Computed values

## the reaction MoF5* + SiCl3* → MoF4* + SiCl3F* on Si-terminated hexagonal MoSi2(10-11)
rev-vdW-DF2 results
remark: this method missed its lab check; the surface itself rearranges; further bonds break past the saddle
activation energy relative to the separately adsorbed reactants: 1.37 eV

## elementary step *AlF + *H → *Al + *HF over W(110)
rev-vdW-DF2 results
remark: this method missed its lab check
activation energy relative to the separately adsorbed reactants: 2.51 eV

## surface reaction SiI* + H* → HI* + Si* on the Si-terminated NiSi2(111) surface
rev-vdW-DF2 results
remark: this method missed its lab check
activation energy relative to the separately adsorbed reactants: 0.98 eV

## reaction Ni(tmeda)Cl* + AlH(CH3)2Cl* → NiH(tmeda)Cl* + Al(CH3)2Cl* on Al/Ni-terminated NiAl(110), tmeda: tetramethylethylenediamine
optB88-vdW//rev-vdW-DF2 results
remark: the same calculation in rev-vdW-DF2 missed its lab check; an earlier saddle may be higher; further bonds break past the saddle; the top lies below the separated reactants or products
activation energy relative to the separately adsorbed reactants: -0.02 eV

## H transfer from N2H4* to Me-amd* to form HMe-amd* and NH2NH* on Ru(0001), HMe-amd: N,N'-dimethylacetamidine, Me-amd: N,N'-dimethylacetamidinate
RPBE//rev-vdW-DF2 results
activation energy relative to the separately adsorbed reactants: 0.78 eV

## reaction MoCl4* + B* → MoCl3* + BCl* on Mo(110) precovered with 23.2 B per nm², 1.12 nm² cell
rev-vdW-DF2 results
remark: this method missed its lab check on clean surfaces' barriers; an adsorbed state may be short-lived; the barrier may be too high, as the path starts above the reactants' lowest state
activation energy relative to the separately adsorbed reactants: 0.97 eV

## protonation of adsorbed acac by NH3* to form Hacac* and NH2* on Ir(211), Hacac: acetylacetone (enol), acac: acetylacetonate
RPBE//rev-vdW-DF2 results
remark: the barrier may be too low, as DFT didn't follow the whole path
activation energy relative to the separately adsorbed reactants: 1.14 eV

## MoCl4* + SiH3* -> MoCl3* + SiH3Cl* on Si-terminated Mo3Si (110)
r²SCAN+rVV10//rev-vdW-DF2 results
remark: the same calculation in rev-vdW-DF2 missed its lab check
activation energy relative to the separately adsorbed reactants: 0.76 eV

## elementary step Al(N(CH3)2)3* + TiF4* → Al(N(CH3)2)3F* + TiF3* over Al3Ti(110) with Al termination
optB88-vdW//rev-vdW-DF2 results
remark: the same calculation in rev-vdW-DF2 missed its lab check; only an estimate, as no saddle converged
activation energy relative to the separately adsorbed reactants: 1.31 eV

## the reaction AlH3* + RhCl3* → AlH3Cl* + RhCl2* on Rh(111)
rev-vdW-DF2 results
remark: this method missed its lab check; the barrier may be far too high, as the path may not begin at the reactant's lowest pose
activation energy relative to the separately adsorbed reactants: 0.44 eV

## reaction Ti(N(CH3)2)2* + H* → Ti(N(CH3)2)* + HN(CH3)2* on Si-terminated C54-TiSi2(111)
rev-vdW-DF2 results
remark: this method missed its lab check; the saddle is only one stage's, and another may be higher; DFT didn't follow the whole path
activation energy relative to the separately adsorbed reactants: 1.04 eV

## reaction Si2H6* + F* → SiH3SiH2* + HF* on Si-terminated tetragonal WSi2(112)
rev-vdW-DF2 results
remark: this method missed its lab check
activation energy relative to the separately adsorbed reactants: 1.90 eV